{"compound": "a-InGaZnO4 at a low density of 4.75 g/cm³", "system": "O atom (neighbours Zn at 1.89 Å (which has 4 O), Zn at 1.99 Å (4 O), Zn at 2.01 Å (4 O), In at 2.21 Å (5 O); 3.47 Å from the defect) at an O vacancy holding one H (charge 0; as H on metal; the missing O was bonded to 3 In; nearest metals In at 1.8 Å, In at 2.0 Å, In at 2.2 Å, Zn at 3.1 Å and Zn at 3.3 Å)", "method": "r2SCAN meta-GGA", "remark": "a learned potential made the glass; it may ionize in a larger cell; this form is never the stable one in HSE06", "integrated s spin density within the atom's PAW sphere [electrons]": 0.004, "n_p↑ − n_p↓ within the atomic PAW sphere [electrons]": 0.032}